DFT results

transition-state theory on rev-vdW-DF2//r2SCAN+rVV10 predicts that the reaction Hf(NMe2)4 → C8H23HfN4* + H* (by C-H scission; Hf(NMe2)4 = tetrakis(dimethylamido)hafnium) at a full inhibitor layer of 1,3-diisopropylimidazol-2-ylidene (bound by IiPr → IiPr*; 1.3 per nm²), less one molecule per cell, on clean Cu(111) (1.48 nm² slab cell, gas phase at 10 Pa) (remark: not checked against measurements; an unconfirmed saddle; with estimated vibrations) has an activation energy for reaction out of the adsorbed state from the Arrhenius equation at 250 °C of 0.72 eV, a decadic logarithm of the rate coefficient in s⁻¹ for reaction out of the adsorbed state at 250 °C of 6.2 and a decadic logarithm of the reaction probability per incident molecule at 250 °C of -7.1.
transition-state theory on ωB97M-V//r2SCAN+rVV10 predicts that (cyclopentadienyl)tris(dimethylamido)hafnium adsorbed on a full inhibitor layer of 1,2,4-triazole (bound by triazole + OH* → C2H2N3* + H2O; 4.2 per nm²), less one molecule per cell, on a-HfO<sub>2</sub> slab with 6.7 surface OH per nm² (1.19 nm² supercell) (remark: not checked against measurements; one patch of a glass that a learned potential made; with estimated vibrations) has a k<sub>B</sub> T² d ln k<sub>des</sub>/dT for molecular desorption at 250 °C of 0.98 eV, a lg(k<sub>des</sub>/s⁻¹), molecular desorption, T = 150 °C of 7.4, a lg(k<sub>des</sub>/s⁻¹), molecular desorption, T = 250 °C of 9.6 and a lg(k<sub>des</sub>/s⁻¹), molecular desorption, T = 350 °C of 11.1.